First-principles data

NiPdGe2(110) surface [Pmc2_1, #26], sites: 1 / RPA, on RPBE's structures / RPA adsorption energy of H2O -0.12 eV / RPA adsorption energy of NH3 -0.62 eV / E_ads(H2O) − E_ads(NH3) (RPA) 0.50 eV